DFT results

PBEsol on rescaled r2SCAN geometries predicts that a pair of substitutional molybdenum (replacing copper) and interstitial boron atoms in Cu [Fm-3m] (108-site supercell, pair separation 4.11 Å, 1 common host neighbor, B coordinated by 6 Cu) (remark: not checked against measurements; the lone B has another site of nearly the same energy) has a binding energy (positive if they attract) of 0.019 eV.

HSE06+rVV10 on r2SCAN+rVV10 geometries gives isolated Bi atom on defective free-standing ML 1T-PtSe2 (one V_Se, upper Se sublayer) (remark: the same calculation in r2SCAN+rVV10 missed its lab check; may not be converged) a binding energy (at its deepest site, against the free atom, positive if bound) of 3.90 eV, an energy relative to the free atom (at the transition state for passing through) of -0.42 eV, an energy relative to an adatom on the pristine sheet (at its deepest site) of -2.87 eV and an energy relative to an adatom on the pristine sheet (at the transition state for passing through) of 0.60 eV.